{"compound": "B5P2AsBi2", "space_group": "P1", "method": "PBEsol", "bulk modulus [GPa]": 125}
{"compound": "Ni2ZnAl2", "space_group": "P4/mbm", "method": "HSE06", "bulk modulus [GPa]": 140}
{"compound": "Pt3Ni4", "space_group": "R3m", "method": "MEAM (force field)", "bulk modulus [GPa]": 227}
{"compound": "Cu2AlGaSeTe3", "space_group": "Cm", "method": "MACE-MPA-0 (machine-learned potential)", "bulk modulus [GPa]": 47}
{"compound": "Ta5Nb4Ru", "space_group": "P4/mmm", "method": "PET-MAD-S 1.6 (machine-learned potential)", "bulk modulus [GPa]": 140}
{"compound": "CoAgAl2", "space_group": "Cmme", "method": "EAM (force field)", "remark": "doubtful: it relaxed to a cell whose proportions differ from the given one's by over 8%", "bulk modulus [GPa]": 128}
{"compound": "LaYO3", "space_group": "C2/m", "method": "PBEsol", "bulk modulus [GPa]": 132}
{"compound": "Ca6GaAl", "space_group": "I4/mmm", "method": "PBEsol", "bulk modulus [GPa]": 25}